Relaxed structures from a DFT study of the reaction SiH3CH3* → CH3* + SiH3* on Si-terminated tetragonal MoSi2(112) precovered with 6.5 CH3 per nm²

They can include metastable forms and reference structures, such as a clean host or a free molecule. Learned potentials proposed many of the starting structures, and made any amorphous part.

A slab (C8H24Mo24Si60), relaxed in rev-vdW-DF2 with the first 48 atoms held:
116
Lattice="12.8556 0 0 -3.222 9.6417 0 0 0 27.5" pbc="T T F"
Si 3.178 3.18 6
Si 9.606 3.18 6
Si -0.039 6.394 6
Si 6.389 6.394 6
Si 3.172 9.608 6
Si 9.6 9.608 6
Si 5.609 2.397 6.673
Si 12.036 2.397 6.673
Si 2.392 5.611 6.673
Si 8.82 5.611 6.673
Si -0.825 8.825 6.673
Si 5.603 8.825 6.673
Mo 1.581 1.583 7.321
Mo 8.009 1.583 7.321
Mo 4.793 4.797 7.321
Mo 11.22 4.797 7.321
Mo 1.576 8.011 7.321
Mo 8.004 8.011 7.321
Si 3.982 0.769 7.968
Si 10.41 0.769 7.968
Si 0.765 3.983 7.968
Si 7.193 3.983 7.968
Si 3.977 7.197 7.968
Si 10.404 7.197 7.968
Si 3.196 3.199 8.641
Si 9.624 3.199 8.641
Si -0.02 6.413 8.641
Si 6.407 6.413 8.641
Si 3.191 9.627 8.641
Si 9.619 9.627 8.641
Mo 5.597 2.385 9.289
Mo 12.024 2.385 9.289
Mo 2.38 5.599 9.289
Mo 8.808 5.599 9.289
Mo -0.836 8.813 9.289
Mo 5.591 8.813 9.289
Si 1.57 1.571 9.937
Si 7.997 1.571 9.937
Si 4.781 4.785 9.937
Si 11.209 4.785 9.937
Si 1.564 7.999 9.937
Si 7.992 7.999 9.937
Si 4 0.787 10.609
Si 10.428 0.787 10.609
Si 0.784 4.001 10.609
Si 7.212 4.001 10.609
Si 3.995 7.215 10.609
Si 10.423 7.215 10.609
Mo 9.599 9.626 11.21
Mo 3.198 3.185 11.256
Mo 9.631 3.188 11.287
Mo -0.022 6.419 11.282
Mo 6.409 6.41 11.283
Mo 3.191 9.62 11.26
Si 5.61 2.394 11.856
Si 12.027 2.385 11.938
Si 8.836 5.622 11.878
Si -0.849 8.839 11.887
Si 5.612 8.833 11.899
Si 2.371 5.601 11.992
Si 4.847 4.776 12.518
Si 1.622 1.562 12.602
Si 8.055 8.083 12.616
Si 8.03 1.552 12.672
Si 1.592 8.028 12.735
Si 11.194 4.772 12.803
Mo 0.789 3.956 13.126
Mo 7.221 4.011 13.14
Mo 4.05 7.199 13.131
Mo 10.408 7.252 13.13
Mo 4.015 0.823 13.159
Mo 10.458 0.758 13.256
Si 3.18 3.2 13.824
Si 9.515 3.281 13.845
Si 6.483 6.373 13.835
Si -0.154 6.505 13.802
Si 3.252 9.505 13.846
Si 5.842 2.217 14.3
Si -0.067 1.908 14.43
Si 8.961 5.625 14.541
Si 5.772 8.625 14.517
Si -0.934 8.993 14.473
Si 9.327 9.162 14.513
Si 3.964 5.334 14.738
H 1.028 4.501 15.141
H 10.211 1.095 15.284
C 0.613 5.551 15.257
C 9.827 2.165 15.362
H 1.463 6.138 15.641
H 8.832 2.048 15.821
H -0.172 5.469 16.026
H 10.516 2.656 16.059
C 0.13 2.301 16.311
H 8.295 7.843 16.339
C 8.857 8.783 16.331
C 5.488 8.641 16.417
C -0.554 8.907 16.352
H 1.218 2.396 16.475
C 8.942 5.392 16.452
H 0.536 8.783 16.456
H -0.324 3.268 16.574
C 4.404 4.996 16.559
H 4.481 8.246 16.614
H 4.938 4.041 16.671
H 8.957 4.326 16.716
H 8.769 0.013 16.841
H 8.213 9.557 16.772
H 2.39 0.205 16.855
H 8.027 5.822 16.889
H 9.809 5.889 16.913
H 6.225 8.015 16.94
H -1.057 8.066 16.852
H -0.253 1.534 16.994
H 5.014 5.807 16.982
H 9.737 8.655 16.975
H 3.463 4.936 17.133
